Computed values

We ran LDA on CaCoNiGe2 [I-4m2] and found that its electronic density of states near the Fermi level (within about 0.2 eV) is 0.786 states/eV per atom, its highest spin moment of any atom is 0.000 μB and its DOS spin polarization near EF is 2.34 %.
We ran r2SCAN on LuCoGaO4 [Cm] and found that its electron effective mass m* is 0.40 mₑ.